Calculated properties

LaZnAs2, (100)-cut slab, about 8 Å thick, orientation given in the ordered crystal's axes, with magnesium in place of the outermost zinc by mBEEF -> D(E) averaged from about 0.2 eV below to about 0.2 eV above EF 0.487 states/eV per atom
LiFeTi2O6 in R3 by r²SCAN (remark: not the ground state) -> Debye temperature from elastic constants 669.7 K
Li2CdGeO4 in Pmn21, Bi substituting for Ge, 1 in 4 by revTPSS -> net μ_spin per cell 1 μB, largest local magnetic moment (spin contribution) 0.180 μB
Ca3Ag4Al7 in P-1, neutral O interstitial defect (O_i), supercell size: 28 atoms by HSE03 -> D(E) averaged from about 0.4 eV below to about 0.4 eV above EF 0.321 states/eV per atom